Computed values

* Ca2Cd2SbAsI2 [Fmm2]: WC mixing energy relative to CaCdAsI and CaCdSbI in the Pmm2 structure -0.619 meV atom⁻¹